Computed values

Crystal; Space group; Theory; Remark; Formation energy from the elements [eV/atom]
CdKP; P6_3/mmc; vdW-DF3-opt1; -; -0.39
HfZrN; Cmmm; HSE06; -; -1.31
ScAs3Te6; R3m; LDA; -; -0.33
InSe3; P1; r2SCAN+D3(BJ); -; -0.37
Mg2CaSe3; Immm; SCAN+rVV10; -; -1.69
Ga3InN3As; P3m1; rSCAN; doubtful: it includes the strain energy of another functional's geometry; -0.23
Mn3CuN; P-4m2; PBEsol; -; -0.22
Ga4InAs5; Imm2; r2SCAN; -; -0.43